With HISS, we obtain for substitutional F at the O site in amorphous InGaZnO<sub>4</sub> (remark: a learned potential made the glass; not checked against measurements; some of the neutral vacancies are shallow in r2SCAN, and may ionise in a larger cell) a standard deviation over sites of the Fermi level, counted upwards from the conduction band minimum, at which the ion takes two electrons and parts into a neutral O vacancy and a distant ion (charge +1) of 0.25 eV.